DFT (PBE) predicts that Mg<sub>3</sub>Cd<sub>3</sub>SeTe<sub>5</sub> [P3m1] has a bulk elastic modulus of 36 GPa. MACE-MPA-0 (machine-learned potential) predicts that PdNiGe<sub>2</sub> [Pmn2<sub>1</sub>] has a bulk elastic modulus of 119 GPa.